HfO2 (amorphous) on MoS2 (monolayer), O atom (bonded to 3 Hf at 1.98 to 2.20 Å; 2.4 Å from the defect's centre; 2.6 Å into the amorphous HfO2 from the interface) at an O dangling bond (backed by three Hf) (charge -1; 1.5 Å into the amorphous HfO2 from the interface) in a stack; r2SCAN ΔSCF on HSE06+D3(BJ) geometries (remark: atoms' shifts narrowly missed their lab check; one small model of the interface); O 1s CLS vs. mean BE inside defect-free a-HfO2: -0.65 eV
BiSbTe3 [P2/m], Cd on Sb's site, an ordered alloy; DD-RSH-CAM + a hydrogenic model with r2SCAN's band mass (remark: an unsure finite-size correction; spin-orbit coupling matters here, and is left out; this method missed its lab check); acceptor ionization energy (0/-): 0.00 eV; (0/-) charge transition level below the CBM: 0.47 eV
amorphous phase of In-Ga-Zn-O with 2:1:2 cation stoichiometry, In atom (bonded to 6 O; 2.74 Å from the defect) at interstitial H (charge +1; as a hydroxyl; nearest metals Ga at 2.5 Å, Ga at 2.5 Å, Zn at 2.6 Å, In at 2.7 Å and In at 2.7 Å); HSE06 on r2SCAN geometries (remark: such values missed their lab check, which had only other elements; a learned potential made the glass; includes a lasting rearrangement of the glass); ¹¹⁵In NQCC (C_Q): -214 MHz
bulk Fe [Im-3m], etch reaction Fe(s) + 2 Hhfac(g) → Fe(hfac)2(g) + H2(g); RPBE//r2SCAN+rVV10 (remark: only r2SCAN+rVV10 has a lab check's verdict); overall reaction energy, normalized per atom removed: 0.05 eV
pristine Rh(111), surface Rh atom (bonded to 9 Rh, and to F of the adsorbate; level with the adsorbate-free surface's top heavy atom; one of 6 alike) beside the adsorbed product of the step WF5* → WF4* + F* (earlier: WF6 dissociates at its bond to F), coverage 1.01 per nm²; r2SCAN on r2SCAN+rVV10 geometries (remark: the product may have lower forms); ground-state QTAIM charge of Rh: 0.13 e; Bader charge of Rh with the core hole (hole charge included): 0.00 e; range of initial-state Rh 3d5/2 core-level shifts among like atoms (max − min): 0.06 eV
monoclinic HfO2(-111), starting from the bare surface, with 2 Cl put in place of O at 3.1 per nm², recoil ejection of Hf from the surface, kick along the outward normal to the Hf atom, which has 5 Hf-O and 1 Hf-Cl bonds to the surface and lies 2.63 Å below the highest atom, 1.31 nm² cell at 0 K, one trajectory after a recoil of 22.56 eV, the departing fragment being the kicked atoms with any ligands that hung on them, less any that have broken away; r2SCAN molecular dynamics (remark: may be off, as the trajectory didn't conserve energy well); local magnetic moment of the ejected fragment (atomic spheres) at 456.04 fs: 0.00 μB
amorphous phase of In-Ga-Zn-O with 5:1:3 cation stoichiometry, Ga atom (bonded to 5 O; 3.73 Å from the defect) at interstitial H (charge +1; as a hydroxyl; nearest metals In at 2.6 Å, In at 2.6 Å, In at 2.7 Å, In at 2.7 Å and In at 2.8 Å); r2SCAN (remark: not checked against measurements; a learned potential made the glass; without the cell's charged background, about 0.2 eV higher per unit of positive charge; with the core hole its sign may differ); initial-state Ga 1s core-level binding energy shift relative to the Ga average in the defect-free film: -0.30 eV; initial-state gallium 1s core-electron binding energy minus that of the same atom without the defect: -0.04 eV
fourth transition state in the aqueous cleavage of the Ge-O bond of Ge(OH)-OGeOH (a cluster model of GeO) by acid hydrolysis with H3O⁺, 3 further explicit waters, etchant at 1 mol/L, associative path; at this point: Ge-O breaks; ωB97M-V/SMD//B3LYP-D4; Wiberg bond order between the central Ge and the leaving O: 0.14; IAO atomic charge at the Ge centre: 0.93 e; partial charge on the leaving oxygen from intrinsic atomic orbital analysis: -0.81 e
In atom dissolved interstitially in amorphous CaMgSi2O6, charge 0, mean over cells' lowest sites; r2SCAN+rVV10 on r2SCAN geometries (remark: not checked against measurements; a learned potential made the glass); incorporation energy with respect to bulk In: 2.35 eV; solution energy referenced to the isolated In atom: -0.30 eV
hafnium(IV) silicate [#141], pair made of an yttrium-for-hafnium substitution and an yttrium-for-hafnium substitution (YHf–YHf), charge 0, spin 1, about C2h symmetry, nucleus: Y with 8 O at 2.13 to 2.45 Å, part of the defect, 2.35 Å from the atom with the most spin, mean of 2 alike; HSE06; atomic spin population (Voronoi partitioning): -0.010 electrons; l = 0 projected spin population in the atom's PAW sphere: -0.001 electrons; net p-electron spin within the atom's projector augmented-wave sphere: -0.007 electrons; d-projected spin magnetization within the atom's PAW sphere: -0.012 electrons; f-orbital spin population in the atom's PAW sphere: -0.001 electrons
nitrogen substituting for oxygen in amorphous gallium zinc oxide with Ga:Zn = 2:1, at an O site originally bonded to Ga at 1.82 Å, Ga at 1.95 Å, Zn at 1.98 Å; HSE06 (remark: a learned potential made the glass; not checked against measurements, and a related check on crystals missed; one site in one model); (+/-) charge transition level above the VBM: 2.29 eV
the aqueous conversion of [Fe(NH2OH)2(H2O)4]²⁺ (octahedral, quintet, ligand bound by 1 O on N and 1 amine N, protonated at O on N and amine N) to [Fe(NH2OH)2(H2O)3]²⁺ (trigonal bipyramidal, quintet, ligand bound by 2 O on N, protonated at amine N ×2), balanced by liquid water; ligand, in any protonation state: hydroxylamine; ωB97M-V/SMD//B3LYP-D4 with no outer waters (remark: not checked against measurements); ΔG° at 25 °C: 22.2 kJ/mol
Pca2₁ Hf0.5Zr0.5O2 with Ba on 6.25% and W on 6.25% of the cation sites, stress-free, one quasi-random Hf14Zr14Ba2W2O64 cell, uniform polarization reversal through the tetragonal structure; LDA (remark: not checked against measurements; the tetragonal structure is distorted); polarization reversal barrier: 18.3 meV per formula unit; energy of the polarization-reversed state with respect to the starting state, for a fixed dopant arrangement: -15.9 meV per formula unit; spontaneous polarisation along c, taken as half the switched charge: 51.2 μC/cm²
an O vacancy with added H near the interface of amorphous HfO2 on amorphous Al2O3, 0.9 Å into the amorphous HfO2 from interface 1; HISS (remark: one site in one model; the defect moves or rebonds away from this site; a lower structure may be missing; the passivant doesn't stay bonded at the defect; includes a wider rearrangement of the stack; not checked against measurements); Eb(H) at constant q = +2 (vs. free H atom, Eb > 0 means bound): 0.29 eV; Eb(H) at EF = EV of a-HfO2 (vs. free H atom, Eb > 0 means bound): 5.89 eV; hydrogen binding energy (positive when bound, relative to the free atom) for a midgap Fermi level in amorphous HfO2: 2.71 eV
nickel disilicide [#225], niobium-for-nickel substitution (NbNi), rich limits set by the pure elements or spontaneous vacancies, ignoring other compounds; r2SCAN (remark: not checked against measurements); Nb impurity formation energy in the Ni-rich limit, referenced to bulk Nb: 2.19 eV; Nb impurity formation energy in the Si-rich limit, referenced to bulk Nb: 1.86 eV
titanium monosilicide [#62], interstitial indium atom (In_i); r2SCAN (remark: not checked against measurements; it pushes an atom of Si off its site); heat of solution of In from bulk indium: 5.90 eV
reactant complex of the protolysis reaction RuOF4 + CH3CH(CH3)OH → RuO(CH3CH(CH3)O)F3 + HF in the gas phase, singlet; ωB97M-V//ωB97X-D3(BJ) (remark: not checked against measurements); enthalpy relative to the separated reactants at 298 K: -66.2 kJ/mol
α-aluminum(III) oxide [#167], rhodium-for-aluminum substitution (RhAl), charge +2, spin 1, about C1 symmetry, nucleus: O with 1 Rh at 1.84 Å and 3 Al at 1.93 to 2.11 Å, 1.84 Å from the atom with the most spin; HSE06; ¹⁷O A_iso: -13.0 MHz; axial component of the ¹⁷O hyperfine tensor, (A∥ − A_iso)/2: -13.6 MHz; nuclear quadrupole coupling constant of ¹⁷O: -3.34 MHz; nuclear quadrupole coupling asymmetry η: 0.25; atomic spin population (Voronoi partitioning): 0.305 electrons; l = 0 projected spin population in the atom's PAW sphere: 0.005 electrons
a single Mo adatom on Al(111) under 1.5% of biaxial compression; transition-state theory on RPBE with r2SCAN+rVV10's prefactor (remark: not checked against measurements; functionals disagree on its spin; the prefactor is assumed, and may be tenfold off); per-path rate constant for adatom exchange with a surface atom at 25 °C: 7400 s⁻¹; per-path rate constant for adatom exchange with a surface atom at 100 °C: 410000 s⁻¹; per-path rate constant for adatom exchange with a surface atom at 250 °C: 3.9e+07 s⁻¹; per-path rate constant for adatom exchange with a surface atom at 400 °C: 4.9e+08 s⁻¹
an extra Na atom in amorphous Ru80P20, relaxed from the largest voids, mean over sites; r2SCAN (remark: a learned potential made the glass); Bader effective charge of Na at the easiest hop's saddle, positive for electron loss: 0.75 e; Bader atomic volume of Na at the saddle point of the lowest-barrier jump: 6.5 Å^3; Na magnetic moment at the saddle point of the easiest hop: 0 μB; shortest interatomic distance to Na at the saddle point of the minimum-barrier jump: 2.43 Å
O in-diffusion at Co/Si-terminated CoSi2(110), the most weakly bound atom of an adsorbed layer of 4.9 O atoms/nm² (4 per cell), with the others left on the surface, from its most stable site on the surface to that up to 2.15 Å deep; RPBE + harmonic transition-state theory on rescaled rev-vdW-DF2 geometries and vibrations (remark: not checked against measurements); base-10 logarithm of the rate constant in s⁻¹ at 200 °C: -19.2; base-10 logarithm of the rate constant in s⁻¹ at 300 °C: -13.6; base-10 logarithm of the rate constant in s⁻¹ at 400 °C: -9.7
adsorbed AlCl3I → adsorbed AlCl2I + adsorbed Cl on θ-CuAl2(101) with Al/Cu termination; rev-vdW-DF2 (remark: this method puts whole depositions too far uphill); reaction energy with each species adsorbed separately: -0.52 eV
monoclinic zirconium(IV) oxide [#14], pair made of an interstitial hydrogen atom and a chlorine-for-oxygen substitution (H_i–Cl_O), charge -1, spin 1/2, on the O site with 3 Zr at a mean 2.09 Å, about C1 symmetry, nucleus: Zr with 7 O at 2.05 to 2.34 Å and 1 Cl at 3.28 Å, 4.02 Å from the atom with the most spin; DD-PBE0 on HSE06 geometries (remark: hardly checked against measurements for such a metal; the orbital term is left out, and may be large; the isotropic part lacks core polarization); b(⁹¹Zr) (axial hf coupling, A∥ = a + 2b): 0.95 MHz
ZrSSe (Se-Zr-S from the top) on PtSe2 in the AbC AbC stacking, sites lettered from the bottom, anions in capitals, strained to a common lattice; LDA (remark: not checked against measurements); valence band edge referenced to the upper vacuum level: -5.767 eV; conduction band edge Ec relative to the vacuum level on the upper side: -5.484 eV